When ordered Hf₁.₅Zr₀.₅S (space group P3̄m1) is calculated with PET-OMat-S (machine-learned potential), the elastic constant C44 is 84.96 GPa, the highest zone-centre vibration of the computed cell is 359.4 cm⁻¹, the energy of mixing from Zr2S and Hf2S in the P-3m1 structure is 0.159 meV/atom, the Poisson's ratio (Hill average) is 0.287, the longitudinal speed of sound in a polycrystal is 4.734 km/s and the transverse speed of sound in a polycrystal is 2.588 km/s.

We ran PET-OMat-S (machine-learned potential) on InGaAl₂Sb₄ (space group I4̄) and found that its elastic constant C44 is 32.39 GPa, its Poisson's ratio (Hill average) is 0.267, its Vickers hardness (empirical estimate) is 3.795 GPa, its longitudinal speed of sound in a polycrystal is 4.077 km/s, its transverse speed of sound in a polycrystal is 2.298 km/s and its elastic Debye temperature is 240.6 K.